First-principles data

r2SCAN meta-GGA run on W₃VCN (space group #44), (010)-plane biaxial strain: -3% finished: lowest zone-center optical phonon frequency (negative if imaginary) = 117.4 cm^-1
HSE06 hybrid DFT run on Ba3Mg2Zn (space group P4/mmm) finished: lowest zone-center optical phonon frequency (negative if imaginary) = 47.83 cm^-1
r2SCAN+D3(BJ)-ATM run on 2H-YCuO₂ (space group #194), -0.8% axial strain in the [0001] direction finished: lowest zone-center optical phonon frequency (negative if imaginary) = 33.87 cm^-1, mean electronic dielectric constant ε∞ = 4.664, direction-averaged n(0) = 2.160, birefringence Δn (ne − no) = -0.164
HSE06 hybrid DFT run on Sc₂Ti₂BiSb (scandium titanium bismuth antimonide) (space group #107) finished: lowest zone-center optical phonon frequency (negative if imaginary) = 81.98 cm^-1
r2SCAN meta-GGA run on Ca₂CdTe₃ (calcium cadmium telluride) (space group #164), at the lattice parameters of Ca₂MgTe₃ finished: lowest zone-center optical phonon frequency (negative if imaginary) = 57.83 cm^-1, mean electronic dielectric constant ε∞ = 7.328, direction-averaged n(0) = 2.707
PET-MAD-S 1.6 (machine-learned potential) run on Sr2Li2HfSe5 (space group C2/m) finished: lowest zone-center optical phonon frequency (negative if imaginary) = 39.04 cm^-1
HSE12 run on Li-Ag-Zn-In compound LiAgZnIn (space group #216) finished: lowest zone-center optical phonon frequency (negative if imaginary) = 103.8 cm^-1
rVV10 run on Ge₂InSbSe₅ (space group #160), at the lattice parameters of Ge₂BiSbSe₅ finished: lowest zone-center optical phonon frequency (negative if imaginary) = 10.94 cm^-1